Calculated properties

* HfTaSi4 (P21/m): DFT (PBEsol) average distance d$_{avg}$ from Ta to the 10 nearest atoms 2.715 angstrom